SrCaAg [I4mm], (100) surface, 9.5 Å film by HSE06 → WF 3.02 eV
SnSeTe [Pnma, No. 62], (010) surface plane, 4.0 Å film by WC → WF 5.01 eV
MgLaPdAg [R3m, No. 160], (11-20) surface plane, 4.6 Å film by PBEsol → WF 3.17 eV
Zr2PdSi2 [Immm, No. 71], (100) surface plane, 7.6 Å film by SG4 → WF 3.77 eV
aluminum [R-3m, No. 166], (10-10) surface plane, 10.7 Å film by HISS → WF 4.21 eV; vs experiment: Al (Fm-3m): work function = 4.3 eV (approximate value)
CoSn4 [I41/acd, No. 142], (110) surface plane, 4.3 Å film by r2SCAN → WF 4.45 eV
Mg2PtPd3 [Cmmm], (100) surface, 6.0 Å film by optB88-vdW → WF 4.76 eV
Sc2RhPd [P4/mmm, No. 123], (110) surface plane, 6.8 Å film by r2SCAN → WF 3.86 eV
Ir4Ni [I4/m, No. 87], (100) surface plane, 8.9 Å film by r2SCAN → WF 5.02 eV
Fe3Ga2 [R-3m, No. 166], (10-11) surface plane, 10.1 Å film by PBEsol → WF 4.28 eV
TiW4 [I4/m, No. 87], (110) surface plane, 10.0 Å film by r2SCAN → WF 4.06 eV
RuRh2Pt [I4/mmm, No. 139], (100) surface plane, 3.8 Å film by HSE06 → WF 5.29 eV
Ba2PdSn6 [P-3m1, No. 164], (10-10) surface plane, 17.8 Å film by PBEsol → WF 2.97 eV
LaRuFeP2 [I-4m2, No. 119], (100) surface plane, 7.8 Å film by PBEsol → WF 4.13 eV
V7Co6 [R-3m, No. 166], (10-11) surface plane, 8.0 Å film by PBEsol → WF 4.50 eV
TiCrN [P4/nmm], (100) surface, 7.3 Å film by r2SCAN (remark: doubtful) → WF 3.66 eV